Calculated properties

1. RuCl2(CO)3(ads) on B-precovered Ru(0001) with an B areal density of 23.9 × 10^14 cm⁻², 1.59 nm² cell: rev-vdW-DF2 (remark: this method missed its lab check on clean surfaces; an adsorbed state may be short-lived; it may split as it lands; the search may have missed a lower arrangement of the layer; the clean surface's cell may differ in width) change in adsorption energy relative to the clean surface (positive = weaker binding) 2.04 eV
2. CH2CH2OH adsorbed on Rh(111) precovered with 1.9 (EtCp) per nm², 1.57 nm² cell: optB88-vdW//rev-vdW-DF2 (remark: the same calculation in rev-vdW-DF2 missed its lab check on clean surfaces; the clean surface's cell may differ in width) change in adsorption energy relative to the clean surface (positive = weaker binding) 0.13 eV
3. adsorbed MoCl$_{4}$ on Si-terminated Mo$_{3}$Si(110) carrying 5.9 pre-adsorbed I per nm², 1.35 nm² cell: RPBE//rev-vdW-DF2 (remark: the same calculation in rev-vdW-DF2 missed its lab check on clean surfaces; it may split as it lands; it binds differently on the clean surface) change in adsorption energy relative to the clean surface (positive = weaker binding) 1.85 eV
4. I on hfac-precovered Ir(111) (1.9 hfac nm⁻²), 1.61 nm² cell, hfac: hexafluoroacetylacetonate: rev-vdW-DF2 (remark: this method missed its lab check on clean surfaces; the clean surface's cell may differ in width) change in adsorption energy relative to the clean surface (positive = weaker binding) 0.10 eV
5. SiH$_{3}$N(CH$_{3}$)$_{2}$ adsorption on CoSi(100) terminated by both Co and Si, bearing 1.9 preadsorbed ethylcyclopentadienyl ligands per nm², 1.56 nm² cell: optB88-vdW//rev-vdW-DF2 (remark: the same calculation in rev-vdW-DF2 missed its lab check on clean surfaces; an adsorbed state may be short-lived; it may split as it lands; the clean surface's cell may differ in width) change in adsorption energy relative to the clean surface (positive = weaker binding) 0.56 eV
6. CoCl(ads) on (Al,Co)-terminated CoAl(110) (Co precoverage = 17.6 atoms/nm²), 0.91 nm² cell: rev-vdW-DF2 (remark: this method missed its lab check on clean surfaces; an adsorbed state may be short-lived; the program warned about an electronic state) change in adsorption energy relative to the clean surface (positive = weaker binding) -0.32 eV
7. SiH3CH3 adsorbed on Si-terminated CoSi2(111) precovered with 2.7 Me-amd per nm², 1.49 nm² cell, Me-amd: N,N'-dimethylacetamidinate: r²SCAN+rVV10//rev-vdW-DF2 (remark: the same calculation in rev-vdW-DF2 missed its lab check on clean surfaces; the layer rearranges into a lower form than its reference; the layer has a lower arrangement that the search missed; the clean surface's cell may differ in width) change in adsorption energy relative to the clean surface (positive = weaker binding) -0.20 eV
8. adsorbed Al(C$_{2}$H$_{5}$)$_{3}$ on Al-terminated RuAl(100) carrying 5.6 pre-adsorbed Cl per nm², 1.07 nm² cell: RPBE//rev-vdW-DF2 (remark: the same calculation in rev-vdW-DF2 missed its lab check on clean surfaces; the search may have missed a lower arrangement of the layer; it binds differently on the clean surface) change in adsorption energy relative to the clean surface (positive = weaker binding) 0.18 eV
9. SiH(CH$_{3}$)$_{3}$ on Mo(110) in the presence of preadsorbed acac (2.3 ligands/nm²), 1.75 nm² cell, acac: acetylacetonate: rev-vdW-DF2 (remark: this method missed its lab check on clean surfaces; an adsorbed state may be short-lived; it may split as it lands; the layer has a lower arrangement that the search missed; the clean surface's cell may differ in width) change in adsorption energy relative to the clean surface (positive = weaker binding) -0.02 eV
10. Si$_{2}$H$_{6}$ on the Si-terminated (112) surface of tetragonal MoSi$_{2}$ bearing 2.4 (CH$_{3}$)$_{3}$CN species per nm², 1.65 nm² cell: rev-vdW-DF2 (remark: this method missed its lab check on clean surfaces; the clean surface's cell may differ in width) change in adsorption energy relative to the clean surface (positive = weaker binding) 0.05 eV
11. SiH$_{3}$Cl adsorbed on a silicon-terminated C54 TiSi$_{2}$(111) surface already carrying 3.7 N(CH$_{3}$)$_{2}$ per square nanometer, 1.36 nm² cell: r²SCAN+rVV10//rev-vdW-DF2 (remark: the same calculation in rev-vdW-DF2 missed its lab check on clean surfaces; an adsorbed state may be short-lived; it may split as it lands; a pose with a barely broken bond is lower) change in adsorption energy relative to the clean surface (positive = weaker binding) -0.03 eV
12. SiH$_{2}$I at Ni-terminated Ni$_{2}$Si(100) (δ phase, b < a < c axis convention) precovered by 2.9 CH$_{2}$CHCH$_{2}$ per nm², 1.05 nm² cell: rev-vdW-DF2 (remark: this method missed its lab check on clean surfaces; a pose with a barely broken bond is lower; an adsorbed state may be short-lived) change in adsorption energy relative to the clean surface (positive = weaker binding) 1.09 eV
13. Al(CH3)2 adsorbed on Al/Ir-terminated IrAl(110) precovered with 7.8 Cl per nm², 1.02 nm² cell: rev-vdW-DF2 (remark: this method missed its lab check on clean surfaces; it binds differently on the clean surface) change in adsorption energy relative to the clean surface (positive = weaker binding) 0.31 eV
14. adsorbed SiH$_{3}$CH$_{3}$ on Si-terminated NbSi$_{2}$(10-12) carrying 16.3 pre-adsorbed F per nm², 1.53 nm² cell: r²SCAN+rVV10//rev-vdW-DF2 (remark: the same calculation in rev-vdW-DF2 missed its lab check on clean surfaces; the surface itself rearranges; it may split as it lands; the layer has a lower arrangement that the search missed; may include a further rebuilding of the surface; it binds differently on the clean surface) change in adsorption energy relative to the clean surface (positive = weaker binding) 0.58 eV
15. atomic H on mixed-terminated (Al/Ni) NiAl(110) precovered with 4.9 Al(CH$_{3}$) species per nm², 1.64 nm² cell: optB88-vdW//rev-vdW-DF2 (remark: the same calculation in rev-vdW-DF2 missed its lab check on clean surfaces; the clean surface's cell may differ in width) change in adsorption energy relative to the clean surface (positive = weaker binding) 0.10 eV